First-principles data

- cubic Ir (Fm-3m), (111) cleavage with Sc replacing Ir atoms at the fracture plane, Sc coverage 3.91 atoms nm⁻² or 1 per 4 primitive 1×1 cells, no net cell charge, cleavage through a 2.22 Å interlayer gap: r2SCAN (remark: not checked against measurements) change in unrelaxed cleavage energy per Sc atom with respect to the pristine crystal 0.07 eV, critical cleavage stress σ_c for rigid separation 40.3 GPa, relative change in maximum cleavage stress compared with the pristine crystal -5.2 %